Simulation summary

Within r²SCAN+rVV10, NaTl₂CuI₄ (I-42m) (treated as non-magnetic) is found to have a ρ_calc of 6.29 g/cm3 and an E_coh of 2.71 eV/atom.

NaAgY₂S₄ (R-3m) was studied in DFT (r2SCAN), where its magnetic moment equals 0.0 Bohr magnetons per atom.